First-principles data

Fe2Se27Zn25 [I-4m2], intermediate pair configuration
functional: MACE-MPA-0 (machine-learned potential)
remark: doubtful: the cells may differ in a second way, such as a distortion that only some of them made, so their differences needn't come from the stated change
energy of the pair relative to the two isolated defects: 0.007 eV

NbSe8Zn7 [P-4m2], distant pair
functional: GGA-PBEsol
remark: doubtful: the cells may be in different spin or electronic states, so their differences needn't come from the stated change
energy of the pair relative to the two isolated defects: -0.300 eV

GaIn6P6Sn [P1], closely spaced dopants
functional: GGA-PBEsol
energy of the pair relative to the two isolated defects: -0.928 eV

Re2Te12Zr13 [Cm], distant pair
functional: TM
remark: doubtful: it includes the strain energy of another functional's geometry
energy of the pair relative to the two isolated defects: 1.062 eV

Ta4Nb2Si2C7P [P3m1], far pair
functional: HSE
remark: doubtful: it includes the strain energy of another functional's geometry
energy of the pair relative to the two isolated defects: -1.221 eV

B4Mg11N12Sc [Cmmm], intermediate pair configuration
functional: HSE
remark: doubtful: it includes the strain energy of another functional's geometry
energy of the pair relative to the two isolated defects: 0.410 eV

Pt7Sc4Zn [Imm2], intermediate pair configuration
functional: r²SCAN+SOC
remark: doubtful: it includes the strain energy of another functional's geometry
energy of the pair relative to the two isolated defects: 0.530 eV

Ge6Si9Sb [P1], close pair
functional: PET-OMat-S (machine-learned potential)
energy of the pair relative to the two isolated defects: 0.402 eV